Sr4Cu4Si3Ge5 (Cm); PET-MAD-S 1.6 (machine-learned potential); shear modulus (Hill average): 38.66 GPa; Young's modulus (Hill average): 97.47 GPa; highest zone-centre vibration of the computed cell: 347.9 cm⁻¹; Poisson's ratio (Hill average): 0.261; longitudinal speed of sound in a polycrystal: 4.684 km/s; transverse speed of sound in a polycrystal: 2.665 km/s
ordered Ta0.25Nb0.75Mo (No. 10); PET-OMat-S (machine-learned potential); shear modulus (Hill average): 57.64 GPa; Young's modulus (Hill average): 158.6 GPa; Poisson's ratio (Hill average): 0.376; longitudinal speed of sound in a polycrystal: 5.297 km/s; transverse speed of sound in a polycrystal: 2.360 km/s; elastic Debye temperature: 308.8 K
Pt2Nb2Ca (No. 69); PET-OMAD-S (machine-learned potential) (remark: doubtful: it relaxed to a cell whose proportions differ from the given one's by over 8%); shear modulus (Hill average): 23.58 GPa; Young's modulus (Hill average): 66.89 GPa; Poisson's ratio (Hill average): 0.418; longitudinal speed of sound in a polycrystal: 4.021 km/s; transverse speed of sound in a polycrystal: 1.507 km/s; elastic Debye temperature: 188.5 K
W2Pd3Pt3 (C222); MACE-MPA-0 (machine-learned potential); shear modulus (Hill average): 106.8 GPa; Young's modulus (Hill average): 282.2 GPa; highest zone-centre vibration of the computed cell: 208.9 cm⁻¹; energy of mixing from WPd3 and WPt3 in the I4/mmm structure: -18.61 meV/atom; Poisson's ratio (Hill average): 0.321; longitudinal speed of sound in a polycrystal: 4.849 km/s